Ge3 Si5 Ti7 W1 (Pm) by r2SCAN-L → density of states within about 0.4 eV of the Fermi energy 0.598 states/eV per atom